First-principles data

formula; space group; system; theory; ε∞ used in AMSET
CuHg2AlTe4; I-4, No. 82; temperature: 900, bands: hse06, carriers: holes, doping: 19; perturbation theory (r2SCAN); 11.4
ZrCuSiAs-type LaZnAsO; P4/nmm; temperature: 300, bands: hse06, carriers: electrons, doping: 19; perturbation theory (r2SCAN); 8.8
InSb3Se6; P21/m; -; perturbation theory (r2SCAN); 12.7
Mg2CdSe3; Cmc21; temperature: 900, bands: hse06, carriers: holes, doping: 19; perturbation theory (r2SCAN); 4.8